Calculated properties

Compound; System; Theory; Remark; Result
a-SiO2 (4.1 OH/nm²); "reaction C11H19O2* + H2O → Hthd + OH* at a full inhibitor layer of 2,2,6,6-tetramethyl-3,5-heptanedione (enol) (bound by Hthd + OH* → C11H19O2* + H2O; 1.4 per nm²), cell footprint 1.45 nm²"; r²SCAN+rVV10; "this method missed its lab check on layers' densities and losses; one patch of a glass that a learned potential made; the reference surface relaxed to a lower form; the slab has a lower form"; "surface reaction barrier starting from the adsorbed state 1.23 eV; TS energy relative to separated reactants 0.72 eV; ΔE, separated reactants → adsorbed products -0.35 eV; ΔE, separated reactants → separated products 0.34 eV; energy of desorption of the volatile product 0.69 eV"
OH-functionalized Si(100)-(2×1) with one OH/H pair on each dimer, identically oriented throughout the row; reaction O-H* + AlMe3 → O-AlMe2* + CH4 (first ligand exchange), calculated in a cell of 1.18 square nanometers; r²SCAN+rVV10; this method missed its lab check on barriers; "E_act (adsorbed reactants → TS) 0.67 eV; E_TS relative to the separated reactants -0.67 eV; reverse activation barrier E_a,r with respect to the adsorbed products 1.93 eV"